Computed values

bare (111)-oriented rhodium surface, C atom (bonded to 3 H and Al) of intact adsorbed AlMe3, adsorbed at a surface density of 1.01 × 10¹⁴ per cm²
functional: r2SCAN ΔSCF on r2SCAN+rVV10 geometries
remark: its lab check passed, but had no case like this
C 1s core-electron binding energy (CEBE) from EF on a scale anchored to one measured line: 283.25 eV

amorphous Si3N4 with 4.3×10¹⁴ cm⁻² NH2 and 4.3×10¹⁴ cm⁻² NH, reaction [C2H3O2]* + Ru(dmbd)(CO)3 → [C2H3O2]Ru(dmbd)(CO)2* + CO (Ru(dmbd)(CO)3 = tricarbonyl(2,3-dimethylbutadiene)ruthenium) at a full inhibitor layer of acetic acid (bound by AcOH + NH2* → C2H3O2* + NH3; 4.3 per nm²), 1.16 nm² supercell
functional: HSE06-D3(BJ)//r2SCAN+rVV10
remark: not checked against measurements; a spectator ligand has slipped on or left its metal; its edge-sharing tetrahedra may be unusually reactive; one patch of a glass that a learned potential made; the slab has a lower form
ΔE, separated reactants → separated products: 1.31 eV

Si-O bond-breaking step in wet etching of low-k SiCOH (modeled by the Si(CH3)2(OH)-OSiH3 cluster) by HF in water, 3 extra explicit H2O, [etchant] = 1 M, associative pathway
functional: ωB97M-V/SMD//B3LYP-D4
remark: this method missed its lab check; the change with temperature is unreliable
overall free-energy barrier ΔG‡ (80 °C, largest climb from the reactants or any earlier minimum): 92.6 kJ mol⁻¹
base-10 logarithm of the per-bond Eyring rate in s⁻¹ at 80 °C and an etchant concentration of 1 mol L⁻¹: -0.8

a-InZnO (In:Zn = 2:1), In atom (bonded to 5 O; 3.50 Å from the defect) (the higher in coupling of 2 such) at interstitial H (charge -1; as H on metal; nearest metals Zn at 1.6 Å, Zn at 1.7 Å, In at 3.0 Å, Zn at 3.3 Å and In at 3.4 Å)
functional: HSE06 on r2SCAN geometries
remark: such values missed their lab check, which had only other elements; a learned potential made the glass; usually not the lowest form at this charge
C_Q(¹¹⁵In): 295 MHz